With vdW-DF, we obtain for rock-salt SnTe [Fm-3m, #225] an aggregate compressional wave velocity VP of 3.451 km s⁻¹, a polycrystalline shear wave velocity of 2.069 km s⁻¹ and an elastic Debye temperature θD of 206.6 K. Experimentally, SnTe (Fm-3m) has a longitudinal speed of sound of 3.23 km/s (298 K), a transverse speed of sound of 1838 m/s and a Debye temperature of 150 K (rock salt, 300 K).
Calculations on monoclinic SnSi₅ [Cm, #8] with PET-OMAD-S (machine-learned potential) yield an average volume per atom of 22.0 Å3/atom.
With DFT-LDA, we obtain for a freestanding sheet of monoclinic Bi₃SbTe₆ [Pm, #6] (2-layer) an E_vac − E_VBM of 5.15 eV.
With GGA-PBE, we obtain for Na3SbSe2S2 [Fmm2] an average high-frequency dielectric constant of 5.211 and a directionally averaged long-wavelength refractive index of 2.283.
Calculations on neutral antisite Cu on the Sn sublattice (Cu_Sn) in hexagonal SnAlCu₂ [P-6m2, #187] (32 atoms per supercell, pure elements as reference) with PET-OMAD-S (machine-learned potential) yield an E_f of 1.34 eV.
With GGA-PBEsol, we obtain for TiGeSi [C2/c] an average volume per atom of 14.6 Å3/atom.
With PBE+D3, we obtain for rhombohedral BiBa₆Na₂SbO₁₂ [R-3, #148] a harmonic average of the effective mass of holes over crystal directions of 2.474 m_0.
With DFT-LDA, we obtain for a freestanding sheet of rhombohedral GeBiSbTe₄ [R3m, #160] (1L nanosheet) (remark: doubtful) an E_vac − E_VBM of 5.32 eV.
Calculations on Sr substituting for Ca in CaIn2 [P63/mmc] (1 in 12) with SCAN yield an electronic density of states near the Fermi level (within about 0.4 eV) of 0.165 states/eV per atom.
Calculations on substitutional Cu on the Hg site (Cu_Hg) in monoclinic Hg₂CdTe₃ [C2, #5] (site fraction 1/8) with optB86b-vdW (remark: doubtful: it includes the strain energy of another functional's geometry) yield an energy of substitution of 0.60 eV.
With SevenNet-0 (machine-learned potential), we obtain for a neutral Na interstitial in NaAuF4 [I4/mcm] (24-atom cell, from the pure elements) an E_f of -3.23 eV.
With WC, we obtain for a cubic AgMg₂Li(110) slab [Fm-3m, #225] (t_film = 7.1 Å) (remark: doubtful: it includes the strain energy of another functional's geometry) a surface energy per unit area of 0.88 J/m².
Calculations on a neutral vacant C site (Va_C) in rock-salt TaC (32-atom cell, Ta-rich growth conditions) with PW91 (remark: doubtful: it includes the strain energy of another functional's geometry) yield an E_f of -0.66 eV.
Calculations on a neutral C interstitial in GeSi4C [P3m1] (24-atom cell) with GGA-PBE yield an electronic density of states near the Fermi level (within about 0.4 eV) of 0.197 states/eV per atom.
Calculations on trigonal SnSi₃C₂Ge₂ [P3m1, #156] with GGA-PBE yield a lattice parameter a of 3.644 Å and a c-axis length of 12.11 Å.
Calculations on the (010) surface of Sc2InY2N5 [Immm] (7.0 Å film) with DFT-LDA yield an E_vac − E_VBM of 4.05 eV.
Calculations on substitutional Bi on the Se site (Bi_Se) (site 2 of 4) in trigonal Pt₅S₂Se₈ [P-3m1, #164] (site fraction 1/32) with rev-vdW-DF2 (remark: doubtful: it includes the strain energy of another functional's geometry) yield an energy of substitution of 0.68 eV.
With PBEsol+D3(BJ), we obtain for a trigonal In₂NAs(11-20) slab [P3m1, #156] (t_film = 7.7 Å) an EA of 4.55 eV.
Calculations on a trigonal Al₂NP(11-20) slab [P3m1, #156] (t_film = 8.6 Å) with rSCAN yield a theoretical smallest direct gap of 1.526 eV.
With HSE, we obtain for a (10-10) film of Sc2AlN3 (about 8 Å thick ({211} on the underlying cubic axes)) a theoretical smallest direct gap of 1.661 eV.
With HSE, we obtain for a freestanding sheet of monoclinic BiSbSeTe₂ [C2/m, #12] (1L nanosheet) a theoretical smallest direct gap of 1.378 eV.
Calculations on rhombohedral Cd₅S₃Se₂ [R3m, #160] with GGA-PBE yield a lattice parameter a of 4.269 Å and a c-axis length of 52.35 Å.
With GGA-PBE, we obtain for the (10-10) surface of V2C [P-3m1] (12.4 Å film) an E_vac − EF of 2.73 eV.
With GGA-PBE, we obtain for Si6C5Ge [Cm] an electronic density of states near the Fermi level (within about 0.4 eV) of 0.086 states/eV per atom.
Calculations on a neutral vacant Ti site (Va_Ti) (site 2 of 2) in orthorhombic WTi₃C₂ [Ima2, #46] (cell size N_atoms = 24) with r²SCAN yield an electronic density of states near the Fermi level (within about 0.4 eV) of 0.539 states/eV per atom.
Calculations on ZnCuCo4S8 [F-43m] with GGA-PBE yield a crystallographic density Dx of 4.726 g/cc, a mean NN distance of 2.266 Å, a lattice parameter a of 9.557 Å, a mean Cu–neighbor distance (4 nearest neighbors) of 2.296 Å and a mean Zn–neighbor distance (4 nearest neighbors) of 2.323 Å.
Calculations on the (001) surface of Na3SbS4 [I-43m] (14.2 Å film) with r²SCAN yield an E_vac − E_VBM of 6.49 eV.
Calculations on a neutral vacant Te site (Va_Te) in tetragonal PdTe [P4₂/m, #84] (cell size N_atoms = 32) with GGA-PBEsol yield an average outward displacement of the defect's nearest neighbors of -0.101 Å and a max. displacement of host atoms of 0.657 Å.
Calculations on the (010) surface of BiSb3SeTe5 [Cm] (4.3 Å film) with PBE+D4 (remark: doubtful: it includes the strain energy of another functional's geometry) yield a surface energy per unit area of 0.41 J/m².
Calculations on substitutional Sn on the In site (Sn_In) in trigonal InAgAu₃ [P3m1, #156] (site fraction 1/6) with GGA-PBE yield an electronic density of states near the Fermi level (within about 0.4 eV) of 0.337 states/eV per atom.
Calculations on a δ-WN(11-20) slab (t_film = 10.0 Å) with GGA-PBEsol yield an E_vac − EF of 4.56 eV. Experiment gives WN (phase not stated) a work function of 5 eV.
With r²SCAN, we obtain for a (001)-oriented film of Cr (t ≈ 10 Å, outermost Cr atoms replaced with Mn) (remark: doubtful) an E_vac − EF of 3.77 eV.